Nd3O7P [C2/m, monoclinic] | DFT (r2SCAN) | effective mass of electrons along the crystallographic b axis 0.76 mₑ | me* along [10−1] 0.77 mₑ | electron effective mass me* at 3° to [101] 0.85 mₑ
Pb3Li14K2O14 [Immm, orthorhombic] | DFT (r2SCAN) | elastic tensor component C44 39.5 GPa | elastic tensor component C55 54.3 GPa | elastic tensor component C66 30.8 GPa
Zn8Rh4Mg [I4/mmm, tetragonal] | DFT (r2SCAN) | minimum rhodium–zinc bond distance d_min 2.53 Å | minimum magnesium–zinc bond distance d_min 2.66 Å
glaserite-type Na3FeP2O8 | hybrid DFT (HSE06) | maximum magnitude of the atomic-sphere moment μ(Fe) 4.10 μB
Ir4MnNb3 [Pmma, orthorhombic] | DFT (r2SCAN) | mean Bader basin volume V_Bader of Nb 12.4 Å^3 | mean Bader basin volume V_Bader of Mn 10.4 Å^3 | mean Bader basin volume V_Bader of Ir 18.9 Å^3
Cu4MgSi2 [R-3m, rhombohedral] | DFT (r2SCAN) | wavelength of the dip in reflectivity 740 nm | R at the reflectance dip 42 %
Ga3In4Ba [P4/mmm, tetragonal] | DFT (r2SCAN) | CIELAB lightness L* 84 | CIELAB a* 0.00 | color parameter b* -4 | C*ab 4
HgAsP [P3m1, trigonal] | hybrid DFT (HSE06) | calculated lowest direct bandgap 1.20 eV | calculated electronic band gap Eg with SOC included 0.62 eV | calculated minimum vertical band gap in the presence of SOC 1.15 eV
Sr2MnO6H6 [P21/c, monoclinic] | r2SCAN+U | magnetic moment per atom 0.00 μB per atom
ordered Mg0.5Hg0.5S [P3m1, trigonal] | DFT (r2SCAN) | E(VB) − E(VB−1) 0.00 eV
Gd2SiBr2 [P-3m1] | r2SCAN+rVV10 | E(VB) − E(VB−1) in the spin channel of the valence-band maximum 0.00 eV
PtCaP2 [P2/m, monoclinic] | DFT (r2SCAN) | ρ × λ (worst axis) 129 ×10⁻¹⁶ Ω m²
HfRb2Br2F4 [I4/mmm, tetragonal] | DFT (r2SCAN) | r2SCAN gap without SOC 5.89 eV
InNb6Ta [Pm-3, cubic] | DFT (r2SCAN) | Im ε_inter at ħω = 3 eV 16 | Im ε_inter at ħω = 5 eV 11
Au8Ni4Ba [I4/mmm, tetragonal] | DFT (r2SCAN) | DOS at EF 0.54 per eV per atom
AuRhZr2 [P4/mmm, tetragonal] | DFT (r2SCAN) | width of the hyperbolic region 0.00 eV | mean imaginary dielectric constant ε₂ due to interband transitions at wavelengths of 800 to 2500 nm 60
ZrRu4Ga3 [R-3m] | DFT (r2SCAN) | Im ε_inter at ħω = 3 eV 14 | Im ε_inter at ħω = 5 eV 11
YLa2Na3Se6 [C2/m, monoclinic] | r2SCAN+rVV10 | density of states effective mass for electrons 1.1 mₑ | effective density of states in the conduction band at 300 K 2.9e+19 per cm³ | CB1–CB2 separation 0.35 eV | effective mass of holes 1.4 mₑ | density of states effective mass of holes 3.8 mₑ | effective density of states in the valence band at 300 K 1.9e+20 per cm³
Mn4Ni2Zn3O12 [C2/c, monoclinic] | r2SCAN+U | elastic tensor component C46 2.7 GPa
CuAg2GeS4 [I-4, tetragonal] | DFT (r2SCAN) | DOS at EF 0.85 per eV per atom
GaPd6Mo [P4/mmm, tetragonal] | DFT (r2SCAN) | average partial charge on molybdenum by Bader partitioning 1.06 e | average partial charge on palladium by Bader partitioning -0.28 e | average partial charge on gallium by Bader partitioning 0.64 e
CsCo2F6 [I41/amd] | r2SCAN+U | average partial charge on cesium by Bader partitioning 0.95 e | average partial charge on cobalt by Bader partitioning 1.81 e | average partial charge on fluorine by Bader partitioning -0.76 e
KCuPuTeS2 [P21/m] | hybrid DFT (HSE06) | calculated E_gap 0.00 eV
Mg8Sc3 [R-3m, rhombohedral] | DFT (r2SCAN) | elastic tensor component C11 103 GPa | elastic tensor component C12 22.9 GPa | elastic tensor component C13 12.5 GPa | elastic tensor component C33 111 GPa | elastic tensor component C44 26.9 GPa | elastic tensor component C14 -18.2 GPa
Pb8O3(B2O5)(BO3)2 [Aea2] | DFT (r2SCAN) | minimum boron–oxygen bond distance d_min 1.36 Å | minimum lead–oxygen bond distance d_min 2.21 Å
SrCdSe2O6 [P21/c, monoclinic] | DFT (r2SCAN) | density of states effective mass for electrons 3.7 mₑ | effective density of states in the conduction band at 300 K 1.8e+20 per cm³ | CB1–CB2 separation 0.00 eV | effective mass of holes 5.1 mₑ | density of states effective mass of holes 6.3 mₑ | effective density of states in the valence band at 300 K 3.9e+20 per cm³
MgMnSi2O6 [Pbca] | r2SCAN+U shifted to the HSE06 gap | refractive index na at 589 nm 1.69 | refractive index at 589 nm for light polarized along b 1.70 | nc(589 nm) 1.69; vs experimental value: MgMnSi2O6 (kanoite, P21/c): refractive index = 1.728 (at 589 nm, greatest principal value, natural, Mn1.02Mg0.88Fe0.10), refractive index = 1.715 (at 589 nm, least principal value, natural, Mn1.02Mg0.88Fe0.10)
ordered RbHg0.5Zn0.5F3 [Fm-3m, cubic] | DFT (r2SCAN) | calculated minimum vertical band gap in the presence of SOC 2.24 eV
La7SiBi2N2 [I4/mmm] | r2SCAN+rVV10 | ωp 3.15 eV | rms Fermi velocity ⟨v_F²⟩^(1/2) 3.74 ×10⁵ m/s | electrical resistivity times electron MFP 19.9 ×10⁻¹⁶ Ω m² | lowest plasma frequency ωp 1.45 eV | ωp,max 3.72 eV | electrical resistivity times electron mean free path (ρ·λ) for transport along the best axis 14.5 ×10⁻¹⁶ Ω m²
FeMnLaO5 [Pbam, orthorhombic] | r2SCAN+U | dE_g/dP 0.8 meV/GPa | calculated volume deformation potential of the band gap aV -0.14 eV | logarithmic volume derivative of the magnetic moment 0.32 | bulk modulus of elasticity 173 GPa
C10H9Mo2N3O8 [P-1, triclinic] | r2SCAN+rVV10 shifted to the HSE06 gap | n(589 nm) at 20° from the a axis 1.81 | real part of the refractive index at 589 nm with the electric field 48° off the b axis 2.01 | RI at 589 nm (40° from the c axis) 2.20
Au3RhZr2 [P4mm, tetragonal] | DFT (r2SCAN) | volume 18.1 Å^3/atom